First-principles data

a zero-bias MIM junction of FE HfO2(111) (Pca2_1) with Ru(0001) on both sides (6 cation planes thick, hcp Ru strained to fit the film, abrupt single-domain model, polarization counted from cubic fluorite, with 1/2 F added for each outermost cation at its top interface, polarized away from the top interface) was studied in r2SCAN+rVV10 (remark: not checked against measurements; includes any change in the interface's reconstruction), where its energy change from the stoichiometric interface (relative to F2 at 0 K, uncorrected) equals -3.38 eV per F added.